Simulation summary

At the MS1 level, Sb2OSeS (space group P1) (remark: doubtful: the cells may differ in a second way, such as a distortion that only some of them made, so their differences needn't come from the stated change) shows a cell volume per atom of 25 Å³ per atom.